At the DFT (r2SCAN) level, a free-standing [10-10] nanowire (d = 0.58 nm) of hexagonal NbSi2 [P6222] (15 atoms/cell, cell formula Nb5Si10) (remark: partly reconstructed from the ideal cut) shows a mean change in bond length after relaxation, relative to the as-cut structure of 1.1 % and a maximum internuclear distance across the wire of 4.8 Å.
At the ωB97M-V//r2SCAN+rVV10 level, the ligand transfer F* + SiHCl(CH3)2 → H* + SiFCl(CH3)2, which hands H to a top Al atom (originally bonded to 2 O and 2 F) on fluorinated α-Al2O3 (0001) surface with an F coverage of 10.2 nm⁻² (1.37 nm² supercell) (remark: r2SCAN+rVV10 missed its lab check on barriers; the starting site has a lower form) shows an energy barrier from the adsorbed state of 0.78 eV, a TS energy relative to separated reactants of 0.26 eV and an activation energy of the reverse reaction, measured from the adsorbed products of 0.59 eV.
At the r2SCAN ΔSCF on r2SCAN+rVV10 geometries level, an N atom (bonded to 2 C and Hf, and to Cu of the surface; one of 2 alike) of intact adsorbed HfCp(NMe2)3 on bare Cu2O(111) (coverage 0.81 per nm²) (remark: not checked against measurements; another termination may be more stable; the surface is metastable, as it has a lower form; partly dissociated, with a bond stretched by over 18%) shows a N 1s CLS referenced to N bonded to 2 C and Hf in free CpHf(NMe2)3, average of 3 like atoms of 0.34 eV, a ΔEIS(N 1s) relative to N bonded to 2 C and Hf in gaseous HfCp(NMe2)3, averaged over 3 such atoms of 1.95 eV and a final-state contribution to the N 1s core-level shift vs. N bonded to 2 C and Hf in gas-phase HfCp(NMe2)3, averaged over 3 such atoms of -1.61 eV.
According to HSE06 on r2SCAN geometries, a Ga atom (bonded to 5 O; 2.72 Å from the defect) at interstitial H (charge +1; as a hydroxyl; nearest metals In at 2.4 Å, In at 2.4 Å, In at 2.7 Å, Ga at 2.7 Å and Ga at 2.9 Å) in amorphous In-Ga oxide (In:Ga = 2:1) (remark: such values missed their lab check; a learned potential made the glass) has a ⁷¹Ga QCC (C_Q) of 8.7 MHz.
At the RPBE ΔSCF on r2SCAN+rVV10 geometries level, a surface Co atom (bonded to 9 Co, and to Zn of the adsorbate; level with the adsorbate-free surface's top heavy atom; one of 3 alike) beside the adsorbed product of the step ZnEt2 → ZnEt* + Et* on clean Co(0001) (θ = 1.19 nm⁻²) (remark: its lab check passed, but had no case like this; its calibration, in a metal, may not carry over; the product may have lower forms; about the mean of a spin-split line) shows a BE(Co 2p3/2) relative to the Fermi edge with single-line experimental calibration of 778.18 eV.
At the r2SCAN+rVV10 level, an unsupported 6-cation-layer HfO2 (111) slab cleaved from the monoclinic P21/c phase (clean film with 2 La on the Hf sublattice and 1 O vacancy per cell (A = 49 Å²), La in the second-outermost cation layer) (remark: not checked against measurements; the k-mesh can miss a band edge) shows a vacuum level on the side nearer the dopants minus the valence band edge energy of 6.29 eV, an ionization potential on the side away from the dopants of 7.18 eV, a surface electron affinity on the side of the slab closer to the dopants of 2.48 eV, a surface electron affinity on the side of the slab furthest from the dopant atoms of 3.37 eV and a calculated band gap Eg (counting any surface states) of 3.81 eV.
At the harmonic transition-state theory on rev-vdW-DF2 level, the reaction Al(Me-amd)(CH3)* → Al(Me-amd)* + CH3* on Al-terminated Ni2Al3(10-11) (Me-amd: N,N'-dimethylacetamidinate) (remark: this method missed its lab check on barriers; the saddle has no imaginary mode on a rigid slab) shows a log10 k_fwd (s⁻¹) at 200 °C of -2.7, a log10 k_fwd (s⁻¹) at 300 °C of -0.1, a log10 k_fwd (s⁻¹) at 400 °C of 1.7 and a log₁₀(k_−1/s⁻¹), reverse step, per site with θ = 1 for each reacting adsorbate, T = 300 °C of 2.1.
According to hybrid DFT (HSE06), a substitutional Cr impurity at the B site (Cr_B) in zincblende BN (charge 0, spin 3/2, about C2v symmetry, nucleus: B with 4 N at 1.53 to 1.59 Å, 2.55 Å from the atom with the most spin, mean of 4 alike) (remark: in a test radical the isotropic part was over 25% off the all-electron value) has an isotropic component of the boron-11 hyperfine interaction of 3.96 MHz and a ¹¹B anisotropic hyperfine constant b (A∥ = a + 2b) of 1.49 MHz.